Simulation summary

bare Ge(100) p(2×2) surface with tilted dimers, P atom (in Cl2P; bonded to 2 Cl, and to Ge of the surface) of reacted PCl3 (split into Cl2P (on Ge) and Cl (on Ge)), surface coverage 0.78 nm⁻² by PBEsol ΔSCF on r2SCAN+rVV10 geometries (remark: not checked against measurements; other products may be lower; less sure, as electrons probably drifted into a level that the hole pulls down) → P 2p3/2 core-level shift with respect to P bound to 3 Cl atoms in gaseous PCl$_3$ -3.75 eV